Computed values

According to DFT (r2SCAN), CaZnGe (space group P63/mmc) has a formation energy of -0.62 eV per atom.